DFT results

According to r²SCAN, RbY2SbSe2 (space group P-3m1, #164) has a theoretical bandgap of 0.62 eV.

According to r²SCAN+rVV10, cesium potassium nickel oxide (Cs4K2Ni2O7) (space group P-1, #2) has a theoretical bandgap of 0.29 eV.

At the HSE level, cesium palladium hydride (Cs3PdH5) (space group P4/mbm, #127) shows a theoretical bandgap of 3.17 eV.

According to DD-r²SCANH with spin-orbit coupling, thallium hexachlorostannate (Tl2SnCl6) (space group Fm-3m, #225) has a theoretical bandgap of 4.56 eV.